Bi1 Si1 Te3, neutral point defect V_Si in a sheet, 30-atom cell, μi = μi(pure element) by DFT-LDA (remark: doubtful: it includes the strain energy of another functional's geometry) => defect formation energy 2.04 eV
Pt1 Se3 Te1 Ti1 in P3m1, neutral point defect H_i, 24-atom cell, μi = μi(pure element) by vdW-DF (remark: doubtful: it includes the strain energy of another functional's geometry) => defect formation energy 1.21 eV